{"formula": "orthorhombic InAlAsP", "sg": "Pmm2", "case": "under uniaxial strain of +1% in the [100] direction", "xc": "PBE", "total energy per atom referenced to zero strain [meV atom⁻¹]": 0.707, "σ_uniaxial (tensile > 0) [GPa]": 0.922}
{"formula": "ZrSnS₄", "case": "two-dimensional structure, uniaxial strain εyy = +1.5%, y in-plane and ⊥ shortest lattice vector", "xc": "PBEsol", "total energy per atom referenced to zero strain [meV atom⁻¹]": 1.394, "2D uniaxial stress σ (positive in tension) [N/m]": 0.817}
{"formula": "trigonal InGaPAs", "sg": "P3m1", "case": "applied [1-100]–[11-20] shear of +1.8%", "xc": "LDA", "total energy per atom referenced to zero strain [meV atom⁻¹]": 0.780, "shear component of the stress tensor [GPa]": 0.618}
{"formula": "Cd4Hg2STe5", "sg": "P3m1", "case": "+1% uniaxial strain along [0001]", "xc": "PBE", "total energy per atom referenced to zero strain [meV atom⁻¹]": 0.451, "σ_uniaxial (tensile > 0) [GPa]": 0.501}
{"formula": "hexagonal CaGa₂P₂", "sg": "P6₃/mmc", "case": "biaxially strained by +2.4% in the (0001) plane", "xc": "PBE", "total energy per atom referenced to zero strain [meV atom⁻¹]": 10.37, "⟨σ∥⟩ (tension positive) [GPa]": 3.211}
{"formula": "InAlN2", "sg": "P3m1", "case": "+0.8% biaxial strain in the (0001) plane", "xc": "WC", "total energy per atom referenced to zero strain [meV atom⁻¹]": 1.594, "⟨σ∥⟩ (tension positive) [GPa]": 2.401}
{"formula": "orthorhombic Mg₂Cd₂SeTe₃", "sg": "Fmm2", "case": "biaxially strained by +1.6% in the (001) plane", "xc": "PET-OMAD-S+D3(BJ) (machine-learned potential)", "total energy per atom referenced to zero strain [meV atom⁻¹]": 1.489, "⟨σ∥⟩ (tension positive) [GPa]": 0.482}
{"formula": "h-MgO", "case": "under uniaxial strain of +0.75% in the [0001] direction", "xc": "LDA", "total energy per atom referenced to zero strain [meV atom⁻¹]": 0.457, "σ_uniaxial (tensile > 0) [GPa]": 1.798}
{"formula": "Cs3ZnCl5", "sg": "I4/mcm", "case": "+1.5% uniaxial strain along [100], other dimensions held", "xc": "PBEsol", "total energy per atom referenced to zero strain [meV atom⁻¹]": 0.230, "σ_uniaxial (tensile > 0) [GPa]": 0.272}
{"formula": "tetragonal LiAg₃Cl₂Br₂", "sg": "P4mm", "case": "under uniaxial strain of +1% in the [100] direction", "xc": "PET-OMAD-S (machine-learned potential)", "total energy per atom referenced to zero strain [meV atom⁻¹]": 0.187, "σ_uniaxial (tensile > 0) [GPa]": 0.275}
{"formula": "Sr2ScTaO6", "sg": "Amm2", "case": "+3.6% shear strain between [001] and [100]", "xc": "PBEsol", "total energy per atom referenced to zero strain [meV atom⁻¹]": 3.656, "shear component of the stress tensor [GPa]": 2.465}
{"formula": "hexagonal KHgSb", "sg": "P6₃/mmc", "case": "under uniaxial strain of -4.5% in the [1-100] direction", "xc": "PBE", "total energy per atom referenced to zero strain [meV atom⁻¹]": 10.10, "σ_uniaxial (tensile > 0) [GPa]": -2.125}